HBr/β-Si3N4(0001) with 6.0 F nm⁻² and 6.0 NH nm⁻², coverage 0.67 × 10¹⁴ cm⁻², molecular state / r2SCAN+rVV10 / shortest adsorbate-surface Br(ads)···F(surf) contact (non-bonded) 2.97 angstrom / largest change in bromine-hydrogen bond length on adsorption 0.003 angstrom
the aqueous cleavage of the Si-O bond of Si(OH)F2-OH by water, 3 further explicit waters, in pure water, associative path / PBE0-D3(BJ)/SMD//B3LYP-D4 (remark: this method missed its lab check) / free energy of the pre-reaction complex with respect to the isolated reactants at 25 °C -0.2 kJ mol⁻¹ / Gibbs energy of activation Δ‡G for TS1 measured from the isolated reactants (formation of the Si-O bond, 25 °C) 29.6 kJ mol⁻¹ / relative Gibbs energy of the intermediate adduct (25 °C, separated reactants taken as zero) 17.4 kJ mol⁻¹ / free energy of the second transition state (Si–O bond breaking and 2 hydrogen transfers) with respect to the isolated reactants at 25 °C 66.4 kJ mol⁻¹ / free energy of the product complex with respect to the isolated reactants at 25 °C 0.2 kJ mol⁻¹
a (110) superlattice of rutile TiO2 and GeO2, 3 and 1 cation planes in turn, stress-free, space group Pmmm, the ideal rutile cell's axes a ≤ b, single domain at 0 K and fixed strain / LDA (remark: the same calculation in r2SCAN+rVV10 missed its lab check; undoped rutile TiO2 comes out much too soft) / isotropic average of the static dielectric tensor 113 / ε⊥(ω = 0) normal to the layers 47.1 / static k-value in the a direction 68.0 / static permittivity in the b direction 68.0 / static permittivity εc 203
reaction Rh(cyclo[CCHCHCHCH])(CO)2* → Rh(CO)2* + cyclo[CCHCHCHCH]* on Si-terminated MnP-type RhSi(011) (axes b < a < c) / rev-vdW-DF2 / breaking Rh-C bond distance at the TS 2.76 angstrom / rigid-slab imaginary frequency at the first-order saddle point, given as a positive number 115 1/cm / net Bader charge of the adsorbate at the transition state -1.49 e / ZPE correction to Ea,fwd -0.01 eV